Calculated properties

| crystal | space group | method | density of states within about 0.4 eV of the Fermi level [states/eV per atom] |
|---|---|---|---|
| PdPt2RhSc4 | R-3m, rhombohedral | hybrid DFT (HSE06) | 0.450 |
| GaPt2SrGe | P4/nmm, tetragonal | DFT (r2SCAN) | 0.522 |